First-principles data

formula, space group, theory, result
Ta₂ReNi₂, "I4/mmm, no. 139", PBE, net magnetic moment 0.00 μB per atom
HfMnIr₂, "Fm-3m, no. 225", PBE, density 15.98 g/cm³; energy above competing phases 70 meV/atom; cohesive energy 6.81 eV/atom; states at Fermi level 0.23 per eV per atom
Nd₂Mg₂Ru, "I4/mmm, no. 139", PBE, formation energy -0.11 eV per atom
ScHfAu, "F-43m, no. 216", PBE, net magnetic moment 0.00 μB per atom
RbIO3, R3m, "diffusion Monte Carlo on cohesion (with LDA's fixed nodes, against r2SCAN+rVV10)", correction by diffusion Monte Carlo to the cohesive energy -0.24 eV per atom
NaV₂WO₈, "P2, no. 3", r2SCAN+U, formation energy -2.30 eV per atom
Th₂NiC₂, "I4/mmm, no. 139", r2SCAN+rVV10, volume 17.3 Å³ per atom
Cs₂LuAlO₄, "I-4, no. 82", HSE06, calculated least direct gap 5.00 eV; density 5.54 g/cm³; energy above competing phases 18 meV/atom
Li3MnFe4O8, P1, r²SCAN, net magnetic moment 0.00 μB per atom
NiPtTe₂, "R3m, no. 160", r²SCAN, density 9.59 g/cm³; cohesive energy 3.96 eV/atom; states at Fermi level 0.48 per eV per atom
KFe2Se3, Cmcm, r2SCAN+rVV10, formation energy -0.76 eV per atom
Rb₂LiGaF₆, "Fm-3m, no. 225", r2SCAN+rVV10, formation energy -3.14 eV per atom